With r2SCAN+SOC, we obtain for intermetallic Ba₃In₂Bi₄ (C2/m) (remark: doubtful: it includes the strain energy of another functional's geometry) a heat of formation of -0.81 eV/atom.
Calculations on titanium ruthenium germanide (TiRu₄Ge₃) (I4/mmm) with PBEsol yield a heat of formation of -0.49 eV/atom.
Calculations on SrHfP2 (R3m) with r2SCAN+SOC (remark: doubtful: it includes the strain energy of another functional's geometry) yield a heat of formation of -1.32 eV/atom.
Calculations on SbGaS₂Te (Cc) with r2SCAN (remark: doubtful: it includes the strain energy of another functional's geometry) yield a heat of formation of -0.42 eV/atom.
Calculations on intermetallic CuNi₃Al₆ (Amm2) with OFR2 yield a heat of formation of -0.41 eV/atom.
With SOGGA, we obtain for scandium aluminum nitride (Sc₄AlN₃) (P6₃/mmc) (remark: doubtful: it includes the strain energy of another functional's geometry) a heat of formation of -1.66 eV/atom.
Calculations on SrRu2GeAs (I4mm) with PET-OMAD-S (machine-learned potential) yield a heat of formation of -0.60 eV/atom.
Calculations on Sn3SiO8 (P-4m2) with LAK (remark: doubtful: it includes the strain energy of another functional's geometry) yield a heat of formation of -1.86 eV/atom.
Calculations on intermetallic YTi₂Ru₃ (P4/mmm) with MACE-MPA-0 (machine-learned potential) yield a heat of formation of -0.56 eV/atom.
With PBEsol, we obtain for ordered ScIn₀.₈Ga₀.₂ (P4/mmm) a heat of formation of -0.53 eV/atom.
With SevenNet-l3i5+D3(BJ) (machine-learned potential), we obtain for Sb3AsS6 (P21/m) a heat of formation of -0.30 eV/atom.
With SevenNet-l3i5 (machine-learned potential), we obtain for intermetallic VCr₅W₂ (C2) a heat of formation of -0.04 eV/atom.
Calculations on manganese iridium chloride (MnIrCl₆) (C2) with HSE06 (remark: doubtful: it includes the strain energy of another functional's geometry) yield a heat of formation of -0.90 eV/atom.
Calculations on AlGa₃P₂Sb₂ (Pmm2) with vdW-DF-cx (remark: doubtful: it includes the strain energy of another functional's geometry) yield a heat of formation of -0.22 eV/atom.
With HSE06, we obtain for hafnium titanium silicide (Hf₂TiSi₂) (P4/mbm) a heat of formation of -0.86 eV/atom.
Calculations on iridium copper sulfide (IrCuS₃) (C2/m) with r2SCAN yield a heat of formation of -0.37 eV/atom.
With optPBE-vdW, we obtain for intermetallic CaPd₄Sn₂ (I4/mcm) (remark: doubtful: it includes the strain energy of another functional's geometry) a heat of formation of -0.62 eV/atom.
Calculations on intermetallic Ru₆Co₈CuAg (P1) with PBEsol yield a heat of formation of 0.23 eV/atom.
With LDA, we obtain for Zn₂SiO₄ (P3̄m1) (remark: doubtful: it includes the strain energy of another functional's geometry) a heat of formation of -2.17 eV/atom. Measurements on Zn2SiO4 (willemite, R-3) find a formation enthalpy of -1645 kJ/mol (298 K).
With PET-OMat-S+D3(BJ) (machine-learned potential), we obtain for CdCu₂GeS₄ (I4̄2m) a heat of formation of -0.48 eV/atom.
Calculations on Ba₂GeO₄ (I4/mmm) with PBEsol yield a heat of formation of -2.46 eV/atom.
Calculations on Al₂AgCuS₃Te (P1) with r2SCAN yield a heat of formation of -0.78 eV/atom.
With r2SCAN, we obtain for intermetallic Mg₃Zr₄ (P6₃/m) a heat of formation of 0.03 eV/atom.
With PBEsol, we obtain for molybdenum germanide (MoGe₂) (P6₂22) a heat of formation of -0.20 eV/atom.
With HSE06, we obtain for intermetallic Ca₄La (R3̄m) (remark: doubtful: it includes the strain energy of another functional's geometry) a heat of formation of 0.03 eV/atom.
Calculations on zirconium titanium nickel silicide (ZrTi₂NiSi₄) (Pm) with PET-OMat-S (machine-learned potential) yield a heat of formation of -0.58 eV/atom.
Calculations on intermetallic Co₃Pt₅ (P4/mmm) with HSE06 (remark: doubtful: it includes the strain energy of another functional's geometry) yield a heat of formation of -0.41 eV/atom.
With r2SCAN, we obtain for tin silicide (Sn₂Si₅) (C2/m) a heat of formation of 0.11 eV/atom.
With LDA, we obtain for NiSiP₂ (P3m1) (remark: doubtful: it includes the strain energy of another functional's geometry) a heat of formation of -0.27 eV/atom.
With r2SCAN+D3(BJ), we obtain for Pt₄TiSe₅Te₅ (P3m1) (remark: doubtful: it includes the strain energy of another functional's geometry) a heat of formation of -0.51 eV/atom.
Calculations on WCrCN (P3m1) with SCAN+rVV10 (remark: doubtful: it includes the strain energy of another functional's geometry) yield a heat of formation of -0.22 eV/atom.
Calculations on Nb6IrAu (Pm-3) with PET-OMat-S (machine-learned potential) yield a heat of formation of -0.26 eV/atom.